First-principles data

formula; case; theory; distance from the Bi atom to its nearest neighbour, O (charge +1) [Å]; displacement of the Bi atom from the lattice site (charge +1) [Å]; distance from the Bi atom to its nearest neighbour, O (charge -1) [Å]; displacement of the Bi atom from the lattice site (charge -1) [Å]
rhombohedral BaTiO3; bismuth-on-titanium substitution; HSE06; 2.05; 0.17; 2.22; 0.13